Simulation summary

formula; case; theory; remark; result
Si(100)-(2×1) with one Si–NH₂ and one Si–H per dimer and all Si–NH₂ sites along the same edge of the row; reaction aniline → NHPh* + H* (by N-H scission, opening one of the surface's Si-Si bonds), lateral cell area: 1.18 nm²; optB88-vdW//r2SCAN+rVV10; not checked against measurements; reaction energy from the separated reactants to the adsorbed products -0.78 eV
amorphous HfO₂ surface bearing 6.7 OH groups per nm²; "reaction [C2H3O2]* + Hf(OtBu)4 → OtBu* + [C2H3O2]Hf(OtBu)3* (Hf(OtBu)4 = tetrakis(tert-butoxo)hafnium) at a full inhibitor layer of acetic acid (bound by AcOH + OH* → C2H3O2* + H2O; 6.7 per nm²), lateral cell area: 1.19 nm²"; optB88-vdW//r2SCAN+rVV10; "not checked against measurements; one patch of a glass that a learned potential made; other bonds change too"; reaction energy from the separated reactants to the adsorbed products 0.39 eV
a-Si₃N₄ slab terminated by NH₂ (4.3 nm⁻²) and NH (4.3 nm⁻²); reaction N-H* + HBpin → N-B(pin)* + H2 (HBpin = pinacolborane), lateral cell area: 1.16 nm²; r2SCAN+rVV10; "not checked against measurements; its edge-sharing tetrahedra may be unusually reactive; one patch of a glass that a learned potential made; the slab has a lower form"; "reaction energy from the separated reactants to the adsorbed products -1.19 eV; reaction energy including product desorption, relative to the separated reactants -1.13 eV; ΔE, separated reactants → separated products, annealed surface -1.23 eV; by-product desorption energy 0.06 eV"
CHCHCHCC* → CHCHCH* + C2* on Si-terminated CoSi₂(111); -; rev-vdW-DF2; not checked against measurements; reaction energy relative to isolated adsorbed species, without coadsorbate interactions 0.57 eV
H-free amorphous silicon oxycarbide with 9 at.% C (Si₄₂C₁₀O₆₄ model); reaction Si-C + HF → Si-F + H-C of one molecule with one Si-C bond, cleavage of one 2.05 Å bond chosen for a low-lying transition state, between an attacked Si bonded to 2 O and 2 C and a leaving C bonded to 4 Si at 100°, 101° and 113° to the cleaved bond; rev-vdW-DF2 on r2SCAN+rVV10 geometries; "the same calculation in r2SCAN+rVV10 missed its lab check on reaction energies; the glass is a bond-switching model"; energy change on reaction, starting from the free gas and the gas-free glass (negative when favoured) -1.17 eV
the reaction CH3NH* → CH3* + NH* on Si-terminated NiSi2(111); -; RPBE//rev-vdW-DF2; not checked against measurements; reaction energy relative to isolated adsorbed species, without coadsorbate interactions 0.18 eV
Si₀.₅Ge₀.₅(100)-2×1 capped with one H per dimer atom; etch step (*Si)2(*SiH)GeH + H(g) → (*Si)(*SiH)GeH2 + *Si• (H• breaking the Ge-Si back bond, from the Ge side), reactant-state bonds at one Ge centre: r(Ge–H) = 1.54 Å, r(Ge–Si) = 2.40/2.41/2.44 Å, cell area = 1.22 nm²; RPBE//r2SCAN+rVV10; "not checked against measurements; one random arrangement of the alloy"; reaction energy with the separated reactants as the zero of energy -0.78 eV
c-[CCCCCH(O)CH]* → CCHCH(O)CCC* on Mo(110); -; r2SCAN+rVV10//rev-vdW-DF2; not checked against measurements; reaction energy relative to isolated adsorbed species, without coadsorbate interactions -0.93 eV
methylated amorphous SiO₂ with 2.8 × 10¹⁴ Si-CH₃/cm² and 1.4 × 10¹⁴ OH/cm² (SiOCH model); "reaction O-H* + Ru(acac)3 → O-Ru(acac)2* + Hacac (Ru(acac)3 = tris(acetylacetonato)ruthenium) at a full inhibitor layer of (dimethylamino)trimethylsilane (bound by SiMe3(NMe2) + H* → SiC3H9* + C2H7N; 0.7 per nm²), lateral cell area: 1.45 nm²"; optB88-vdW//r2SCAN+rVV10; "not checked against measurements; one patch of a glass that a learned potential made; the slab may have a lower form"; reaction energy from the separated reactants to the adsorbed products 0.09 eV
the reaction RuCp(CO)2* → RuCp(CO)* + CO* on Ru(0001); -; rev-vdW-DF2; this method puts whole depositions too far uphill; reaction energy relative to isolated adsorbed species, without coadsorbate interactions -0.06 eV
bare Cu(111); "reaction C2H3O2* + NH3 → AcOH + NH2* at a full inhibitor layer of acetic acid (bound by AcOH → C2H3O2* + ½ H2; 6.7 per nm²), 1.48 nm² cell"; optB88-vdW//r2SCAN+rVV10; r2SCAN+rVV10 missed its lab check on layers' densities and losses; ΔE, separated reactants → separated products, annealed surface 0.73 eV
reaction NiCl₂* + H* → NiCl* + HCl* on the Ni/Si-terminated NiSi(111) surface; -; optB88-vdW//rev-vdW-DF2; this method puts whole depositions too far uphill; reaction energy relative to isolated adsorbed species, without coadsorbate interactions 1.16 eV
conversion of adsorbed BH₃ and adsorbed chlorine into adsorbed BH₂ and adsorbed HCl on Ir(111); -; rev-vdW-DF2; not checked against measurements; reaction energy relative to isolated adsorbed species, without coadsorbate interactions 1.18 eV
bare TiN(100); "reaction RuO4 → RuO3* + O* at a full inhibitor layer of acetylacetone (enol) (bound by Hacac → C5H7O2* + ½ H2; 3.4 per nm²), 1.78 nm² cell"; r2SCAN+rVV10; not checked against measurements; reaction energy from the separated reactants to the adsorbed products -3.35 eV
organosilicate glass (SiCOH) with two methyl groups to three Si (modelled as Si27C18O45H54); reaction Si-O + HF → Si-F + H-O of one molecule with one Si-O bond, mean over 3 typical bonds; r2SCAN+rVV10; "this method missed its lab check on reaction energies; the glass is a bond-switching model"; energy change on reaction, starting from the free gas and the gas-free glass (negative when favoured) -0.39 eV
COOH* decomposition to CO₂* + H* over Mo/N-terminated β-Mo₂N(001); -; rev-vdW-DF2; not checked against measurements; reaction energy relative to isolated adsorbed species, without coadsorbate interactions -0.79 eV
WO₂Cl₂ + SiH₃ → WO₂Cl + SiH₃Cl reaction with all species adsorbed on the Si-terminated (112) surface of the tetragonal phase of WSi₂; -; optB88-vdW//rev-vdW-DF2; this method puts whole depositions too far uphill; reaction energy relative to isolated adsorbed species, without coadsorbate interactions 0.49 eV
dissociation of star-shaped C4* into CCC* and C* on Si-terminated TaSi₂(101̄2); star-C4: three bare carbon atoms around a fourth; optB88-vdW//rev-vdW-DF2; "not checked against measurements; the surface itself rearranges"; reaction energy relative to isolated adsorbed species, without coadsorbate interactions 0.14 eV
N₂* → 2 N* on F-precovered Rh(111) (11.9 F/nm²); simulation cell of 1.01 nm² in the surface plane; rev-vdW-DF2; not checked against measurements; reaction energy relative to isolated adsorbed species, without coadsorbate interactions 1.23 eV
dissociation of adsorbed CH₂ into adsorbed CH and an adsorbed H atom on Si-terminated PtSi(011) (axes b < a < c); -; r2SCAN+rVV10//rev-vdW-DF2; "not checked against measurements; the surface itself rearranges"; reaction energy relative to isolated adsorbed species, without coadsorbate interactions 0.35 eV
scission of CH₄* into CH₃* and H* on Si-terminated MnP-type RhSi(011) (cell axes ordered b < a < c); -; RPBE//rev-vdW-DF2; not checked against measurements; reaction energy relative to isolated adsorbed species, without coadsorbate interactions -0.19 eV
AlBrCl(ads) → AlBr(ads) + Cl(ads) on Al-terminated Al₃Ta(110); -; RPBE//rev-vdW-DF2; "this method puts whole depositions too far uphill; the surface itself rearranges"; reaction energy relative to isolated adsorbed species, without coadsorbate interactions 0.50 eV
the reaction TiCl3* → TiCl2* + Cl* on Si-terminated C49-TiSi2(021) (axes a < c < b); -; rev-vdW-DF2; "this method puts whole depositions too far uphill; the surface itself rearranges"; reaction energy relative to isolated adsorbed species, without coadsorbate interactions -0.18 eV
decomposition of surface-bound CH₂NH to surface-bound CHNH and hydrogen adatom on W(110); -; rev-vdW-DF2; not checked against measurements; reaction energy relative to isolated adsorbed species, without coadsorbate interactions -0.67 eV
reaction SiH₄* + Cl* → SiH₃* + HCl* on the Si/Ti-terminated Ti₅Si₃(0001) surface; -; r2SCAN+rVV10//rev-vdW-DF2; "not checked against measurements; run without spin, with rev-vdW-DF2's change with spin added; the program warned about an electronic state"; reaction energy relative to isolated adsorbed species, without coadsorbate interactions 2.81 eV
fluorinated silica glass (SiOF) at 7 at.% F (simulated as Si₃₆F₈O₆₈); reaction Si-O + NH3 → Si-NH2 + H-O of one molecule with one Si-O bond, at one 1.63 Å bond selected for low transition-state and product energies, attacked Si coordinated by 4 O, leaving O by 2 Si, Si–O–Si angle 123°; r2SCAN on r2SCAN+rVV10 geometries; "the same calculation in r2SCAN+rVV10 missed its lab check on reaction energies; the glass is a bond-switching model"; energy change on reaction, starting from the free gas and the gas-free glass (negative when favoured) 0.15 eV
reaction Pt(acac)* → Pt(CH3C(O)CHC(CH2)O)* + H* on Pt(111); acac: acetylacetonate; r2SCAN+rVV10//rev-vdW-DF2; this method puts whole depositions too far uphill; reaction energy relative to isolated adsorbed species, without coadsorbate interactions -0.56 eV
dissociation of adsorbed SiFCH₃ into adsorbed SiCH₃ and an adsorbed F atom on Si-terminated IrSi(011) (axes b < a < c); -; r2SCAN+rVV10//rev-vdW-DF2; not checked against measurements; reaction energy relative to isolated adsorbed species, without coadsorbate interactions 0.06 eV